Computed values

wurtzite GaN (P63mc), Ca-on-Ga substitution complexed with a Li-on-Ga substitution, charge -2, spin 1/2, about Cs symmetry, nucleus: Ga with 4 N at 1.92 to 1.96 Å, 4.65 Å from the atom with the most spin, mean of 2 alike
functional: DD-PBE0 on HSE06 geometries
remark: the isotropic part lacks core polarization
gallium-69 contact hyperfine constant: 2.20 MHz
⁶⁹Ga anisotropic hyperfine parameter b (A∥ = a + 2b): 1.80 MHz

zinc-blende GaP (F-43m), N-on-P substitution complexed with a P vacancy, charge 0, spin 1/2, about C1 symmetry, nucleus: Ga with 1 N at 2.06 Å and 2 P at 2.44 to 2.45 Å, with the most spin
functional: DD-PBE0 on HSE06 geometries
remark: this charge is never the stable one; the isotropic part lacks core polarization
gallium-69 contact hyperfine constant: 2188 MHz
⁶⁹Ga anisotropic hyperfine parameter b (A∥ = a + 2b): 62.3 MHz

β-Ga2O3 (C2/m), Ir on Ga's site, charge +2, spin 1, on the Ga site with 6 O at a mean 2.00 Å, about Cs symmetry, nucleus: Ga with 6 O at 1.91 to 2.11 Å, 3.13 Å from the atom with the most spin, mean of 2 alike
functional: PBEsol on HSE06 geometries
remark: the isotropic part lacks core polarization
gallium-69 contact hyperfine constant: -13.6 MHz
⁶⁹Ga anisotropic hyperfine parameter b (A∥ = a + 2b): 0.31 MHz

zinc-blende GaAs (F-43m), interstitial Ti, charge +1, spin 3/2, about Td symmetry, nucleus: Ga with 4 As at 2.45 to 2.46 Å, 8.39 Å from the atom with the most spin, mean of 24 alike
functional: r²SCAN on HSE06 geometries
remark: the isotropic part lacks core polarization; in a test radical the isotropic part was over 25% off the all-electron value
gallium-69 contact hyperfine constant: 2.45 MHz
⁶⁹Ga anisotropic hyperfine parameter b (A∥ = a + 2b): 0.13 MHz

theta-Al2O3 (C2/m), Ga-on-Al substitution complexed with H at an interstitial site, charge 0, spin 1/2, on the Al site with 4 O at a mean 1.77 Å, about C1 symmetry, nucleus: Ga with 4 O at 1.83 to 1.89 Å and 1 H at 1.97 Å, part of the defect, 1.97 Å from the atom with the most spin
functional: HSE06
remark: this charge is never the stable one; the isotropic part lacks core polarization
gallium-69 contact hyperfine constant: 27.2 MHz
⁶⁹Ga anisotropic hyperfine parameter b (A∥ = a + 2b): 20.4 MHz

ordered Hf0.5Zr0.5O2 (Pc), Ga-on-Hf substitution complexed with an O vacancy, polar orthorhombic phase, Hf and Zr in alternate (001) planes, charge +2, spin 1/2, on the O site with 2 Hf and 1 Zr at a mean 2.11 Å, about C1 symmetry, nucleus: Ga with 5 O at 1.88 to 2.12 Å, part of the defect, 2.01 Å from the atom with the most spin
functional: DD-PBE0 on HSE06 geometries
remark: the isotropic part lacks core polarization
gallium-69 contact hyperfine constant: -64.8 MHz
⁶⁹Ga anisotropic hyperfine parameter b (A∥ = a + 2b): -0.95 MHz